Computed values

| Compound | Case | Functional | Remark | Initial-state chemical shift of the O 1s binding energy from its mean in the defect-free film [eV] | O 1s binding energy shift without final-state effects, relative to the same atom in the absence of the defect [eV] |
|---|---|---|---|---|---|
| amorphous InGaZnO4 quenched at 3 K/ps | O atom (bonded to 2 In, 1 Ga and 1 Zn; 3.16 Å from the defect) at an O vacancy (charge 0; the missing O was bonded to 3 In; nearest metals In at 1.7 Å, In at 2.1 Å, In at 2.4 Å, Ga at 2.9 Å and Ga at 3.5 Å) | r2SCAN meta-GGA | not checked against measurements; a learned potential made the glass; with the core hole its sign may differ | 0.25 | 0.04 |